When a Ta dopant on a Sn site (TaSn) in rutile SnO2 (P42/mnm) (defect charge +1, concentration 1e20 cm⁻³, carrier-phonon scattering not included) is calculated with PBEsol (partly with r2SCAN force constants) + T-matrix and Boltzmann transport (remark: the same calculation in r2SCAN missed its lab check on dopants that give free carriers; the defect's scattering is probably a little low), the mean defect-induced phonon scattering rate at 1.5 THz is 1.1 ns⁻¹, the mean defect-induced phonon scattering rate at 2 THz is 23 ns⁻¹, the mean defect-induced phonon scattering rate at 3 THz is 51 ns⁻¹, the mean defect-induced phonon scattering rate at 4 THz is 34 ns⁻¹, the mean defect-induced phonon scattering rate at 6 THz is 29 ns⁻¹ and the mean defect-induced phonon scattering rate at 8 THz is 85 ns⁻¹. When interstitial Ru in HfSiO4 (I41/amd) is calculated with DFT-r2SCAN (remark: the spin is unsure; a lower state may be missing), the number of unpaired electrons in the -4 charge state is 0.0, the Ru local moment for q = +4 (PAW sphere) is 1.45 μB, the Ru local moment for q = +3 (PAW sphere) is 0.80 μB and the Ru local moment for q = +1 (PAW sphere) is 0.80 μB. When a Zn atom (neighbours O at 1.97, 2.05, 2.12 and 2.15 Å; H at 1.70 Å; nearest metal Ga at 2.87 Å; 1.7 Å from the defect) at interstitial H (charge -1; as H on metal; nearest metals Zn at 1.7 Å, Ga at 1.9 Å, In at 3.0 Å, In at 3.3 Å and Zn at 3.4 Å) in amorphous InGaZnO4 is calculated with LAK ΔSCF on r2SCAN geometries (remark: not checked against measurements; a learned potential made the glass; usually not the lowest form at this charge; without the cell's charged background, about 0.2 eV higher per unit of positive charge), the ΔBE(Zn 2p) relative to the Zn mean in the defect-free film is -0.41 eV. When C2H2* → 2 CH* on Al/Ni-terminated NiAl(110) is calculated with harmonic transition-state theory on r2SCAN+rVV10//rev-vdW-DF2 (remark: the same calculation in rev-vdW-DF2 missed its lab check on barriers), the decadic logarithm of the forward rate coefficient in s⁻¹ at 200 °C is -3.0, the decadic logarithm of the forward rate coefficient in s⁻¹ at 300 °C is -0.2, the decadic logarithm of the forward rate coefficient in s⁻¹ at 400 °C is 1.8, the log10 of the reverse rate constant in s⁻¹ at 300 °C, per site at unit coverages is 3.7 and the log10 γ at 300 °C, γ = reaction probability per gas-surface collision is 0.0. When a C atom (bonded to O and 2 C) of intact adsorbed hexafluoroacetylacetone (enol) on structurally distorted (100)-oriented cubic TaN with a bare surface (surface concentration Γ = 0.65 nm⁻²) is calculated with RPBE ΔSCF on r2SCAN+rVV10 geometries (remark: not checked against measurements; the thin slab distorts; the surface is metastable, as it has a lower form; the slab is probably too thin, so it may be 0.4 eV off), the core-level C 1s binding-energy shift (relative to C bonded to O and 2 C in gaseous Hhfac, 1.23, 1.43 and 1.54 Å from its heavy neighbours, after adding the adsorbate-free surface's work function) is -4.56 eV. We ran DFT-r2SCAN on the F-O pair (F_C–O_i) in 4H-SiC (P63mc) (4H polytype, charge +1, Cs symmetry, local vibrational mode: the only one, an asymmetric Si-O-Si stretch) and found that its ν_harm(¹⁸O) − ν_harm(¹⁶O) for isotopic substitution of the defect O is -41.2 cm⁻¹. When gaseous Mg(NMe2)(OH)⁺ (doublet, cation of: (dimethylamido)(hydroxo)magnesium) is calculated with ωB97X-D3(BJ) (remark: a structure keeps a stray imaginary mode), the ZPE correction is 2.526 eV. We ran r2SCAN on r2SCAN+rVV10 geometries on an O atom (bonded to H and O) of intact adsorbed H2O2 on Rh(111) (clean surface) (surface concentration Γ = 1.01 nm⁻²) (remark: at best metastable, as a reacted form is lower) and found that its O Bader charge (ground state) is -0.59 e, its Bader charge on core-ionised O, counting the hole's positive charge is -0.52 e and its adsorbate's uptake of Bader electrons in response to core ionisation (overstates the charge transfer) is 0.82. When Ta on B's site in zinc-blende BP (F-43m) (charge +2, Ta relaxed off the site, no free-carrier scattering, 1e20 defects/cm³) is calculated with HSE06 (partly with r2SCAN force constants) + T-matrix and Boltzmann transport (remark: the same calculation in r2SCAN missed its lab check on dopants that give free carriers; from a small supercell, whose images affect the defect strongly), the average defect scattering rate of 1.5 THz phonons from mass contrast alone is 1.4 ns⁻¹, the average defect scattering rate of 2 THz phonons from mass contrast alone is 6.1 ns⁻¹, the average defect scattering rate of 3 THz phonons from mass contrast alone is 130 ns⁻¹, the average defect scattering rate of 4 THz phonons from mass contrast alone is 720 ns⁻¹, the average defect scattering rate of 6 THz phonons from mass contrast alone is 80 ns⁻¹ and the average defect scattering rate of 8 THz phonons from mass contrast alone is 71 ns⁻¹. We ran harmonic transition-state theory on optB88-vdW//rev-vdW-DF2 on the reaction Mo(CH2CHCH2)Cp(CO)* → Mo(CH2CHCH2)(CO)* + (Cp)* on Mo(111) (remark: the same calculation in rev-vdW-DF2 missed its lab check on barriers; DFT didn't follow the whole path) and found that its decadic logarithm of the forward rate coefficient in s⁻¹ at 200 °C is 9.7, its decadic logarithm of the forward rate coefficient in s⁻¹ at 300 °C is 10.4, its decadic logarithm of the forward rate coefficient in s⁻¹ at 400 °C is 10.9 and its log10 of the reverse rate constant in s⁻¹ at 300 °C, per site at unit coverages is 5.2. We ran ωB97M-V/SMD//B3LYP-D4 on the aqueous cleavage of the Ge-Si bond of Ge(OH)3-SiH3 (a cluster model of SiGe) by HF (3 further explicit waters, etchant at 1 mol/L, associative path) (remark: this method missed its lab check; ωB97M-V's barriers for Ge and SiGe are far above those from measured etch rates) and found that its gas-phase electronic contribution to ΔG‡ at 25 °C is 136.9 kJ/mol, its implicit solvation contribution to the free energy barrier at 25 °C is -17.5 kJ/mol, its vibrational zero-point term in the activation Gibbs energy at T = 25 °C is 2.3 kJ/mol, its thermal enthalpy correction to ΔG‡ (excluding ZPE) at 25 °C is -0.4 kJ/mol and its activation entropy term −TΔS‡ at 25 °C is 49.2 kJ/mol. We ran LC-ωPBE-D3(BJ)/SMD//B3LYP-D4 on the aqueous cleavage of the Si-N bond of Si(OH)3-N(SiH3)2 (a cluster model of silicon nitride) by water (helped by NH4⁺) (3 additional explicit water molecules, 1 M etchant, associative mechanism) (remark: this method missed its lab check; the change with temperature is unreliable; ωB97M-V's Si-N barriers are far below those from measured etch rates) and found that its log10 of the per-bond transition state theory rate in s⁻¹ at 80 °C in 1 M etchant is -3.6. We ran LAK + Boltzmann transport with a constant mean free path on La2Zn5Pb (Cmcm) (r2SCAN structure, axes a < c < b) (remark: the same calculation in r2SCAN missed its lab check; a component's sign depends on the scattering that is assumed; so anisotropic that a polycrystal's value can lie far from the mean) and found that its ordinary low-field Hall coefficient RH for B ∥ a at 295 K (negative for electrons) is -5.86 ×10⁻¹⁰ m³/C, its low-field Hall coefficient R0 for H ∥ b at T = 295 K is 0.767 ×10⁻¹⁰ m³/C, its 295 K low-field ordinary Hall coefficient (B along c, electrons negative, holes positive) is -0.965 ×10⁻¹⁰ m³/C and its ordinary ⟨RH⟩ (295 K, B → 0, orientation average) is -2.02 ×10⁻¹⁰ m³/C. When gaseous Ta(NtBu)(OH)2⁻ (anion of: (tert-butylimido)dihydroxotantalum) is calculated with ωB97M-V//ωB97X-D3(BJ), the multiplicity of the most stable spin state is 1. We ran r2SCAN + T-matrix and Boltzmann transport on a Be dopant on an Al site (BeAl) in zinc-blende AlAs (F-43m) (defect charge -1, concentration 1e20 cm⁻³, carrier-phonon scattering not included) (remark: this method missed its lab check on dopants that give free carriers; the defect's scattering is probably a little low) and found that its mean defect-induced phonon scattering rate at 0.5 THz is 0.0013 ns⁻¹, its mean defect-induced phonon scattering rate at 1 THz is 0.026 ns⁻¹, its mean defect-induced phonon scattering rate at 1.5 THz is 0.18 ns⁻¹, its mean defect-induced phonon scattering rate at 2 THz is 0.84 ns⁻¹, its mean defect-induced phonon scattering rate at 3 THz is 11 ns⁻¹ and its mean defect-induced phonon scattering rate at 4 THz is 16 ns⁻¹. When the reaction [C6H17N2Si]* + Ru(PhEt)(Et-chd) → [C6H17N2Si]Ru(PhEt)* + Et-chd (Ru(PhEt)(Et-chd) = (1-ethyl-1,4-cyclohexadiene)(ethylbenzene)ruthenium) at a full inhibitor layer of bis(dimethylamino)dimethylsilane (bound by SiMe2(NMe2)2 → SiC6H17N2* + ½ H2; 1.9 per nm²) on bare Ru(0001) slab (A = 1.57 nm², P = 10 Pa) is calculated with transition-state theory on rev-vdW-DF2//r2SCAN+rVV10 (remark: not checked against measurements; the separated products may be too high; with estimated vibrations), the Arrhenius-form activation energy for release of the gaseous product from the surface at 250 °C is 0.74 eV and the log10 of the rate coefficient for desorption of the gaseous product in s⁻¹ at 250 °C is 6.3.